DFT-r2SCAN gives CaSbAsO<sub>6</sub> (#149) a hole mass (harmonic mean over directions) of 3.573 m_e and an energy of mixing from CaSb2O6 and CaAs2O6 in the P-31m structure of 17.15 meV/atom.
DFT-r2SCAN predicts that MgHgCd<sub>2</sub>Te<sub>4</sub> (#82) has a hole mass (harmonic mean over directions) of 0.229 m_e.
SCAN gives a 2D sheet of P-AuBr (2 monolayers) a mean electron effective mass of 0.82 electron masses.
DFT-r2SCAN predicts that the Hf<sub>4</sub>C<sub>3</sub>N (11-20) surface (#166) (slab thickness = 4.9 Å) has a density of states within about 0.2 eV of the Fermi level of 0.417 states/eV per atom.